| Crystal | Symmetry | Theory | ΔE<sub>coh</sub> (DMC − DFT) [eV per atom] |
|---|---|---|---|
| ordered Sr<sub>0.8</sub>Ca<sub>0.2</sub>Cl<sub>2</sub> | I4/m, no. 87 | diffusion Monte Carlo on cohesion (with LDA's fixed nodes, against r2SCAN+rVV10) | -0.15 |
| Al<sub>2</sub>BeSiN<sub>4</sub> | I-4, no. 82 | diffusion Monte Carlo on cohesion (with LDA's fixed nodes, against r2SCAN) | -0.01 |
| SrBaSiSe<sub>4</sub> | P2<sub>1</sub>/m, no. 11 | diffusion Monte Carlo on cohesion (with LDA's fixed nodes, against r2SCAN+rVV10) | -0.11 |
| ordered Ba<sub>0.25</sub>Sr<sub>0.75</sub>SiO<sub>3</sub> | C2, no. 5 | diffusion Monte Carlo on cohesion (with LDA's fixed nodes, against r2SCAN) | -0.02 |
| K2NiF4-type ZrBa<sub>2</sub>S<sub>4</sub> | - | diffusion Monte Carlo on cohesion (with LDA's fixed nodes, against r2SCAN) | 0.01 |
| MgRb<sub>6</sub>Br<sub>8</sub> | Fm-3m, no. 225 | diffusion Monte Carlo on cohesion (with LDA's fixed nodes, against r2SCAN) | 0.11 |
| SrBaSiO<sub>4</sub> | P2<sub>1</sub>/m, no. 11 | diffusion Monte Carlo on cohesion (with LDA's fixed nodes, against r2SCAN) | -0.08 |
| As<sub>16</sub>S<sub>17</sub> | P1, no. 1 | diffusion Monte Carlo on cohesion (with LDA's fixed nodes, against r2SCAN) | -0.09 |
| Cs2SiP2 | Ibam | diffusion Monte Carlo on cohesion (with LDA's fixed nodes, against r2SCAN) | 0.05 |
| β-KSiH<sub>3</sub> | - | diffusion Monte Carlo on cohesion (with LDA's fixed nodes, against r2SCAN) | 0.04 |
| Ba<sub>6</sub>N<sub>3</sub>Br<sub>2</sub>F | P-3m1, no. 164 | diffusion Monte Carlo on cohesion (with LDA's fixed nodes, against r2SCAN) | -0.03 |
| As2TeSe2 | P21/c | diffusion Monte Carlo on cohesion (with LDA's fixed nodes, against r2SCAN+rVV10) | -0.14 |